Simulation summary

formula	case	functional	mean P-host bond distance (P in the 6th atomic layer) [angstrom]	mean length of the P atom's bonds to the host (in the ninth atomic layer) [Å]	mean length of the P atom's bonds to the host (in the top atomic layer, without that site's H) [Å]
Si(001)-2x1:H	neutral P atom on Si's site, A = 2.36 nm² per surface cell	r2SCAN+rVV10	2.34	2.34	2.32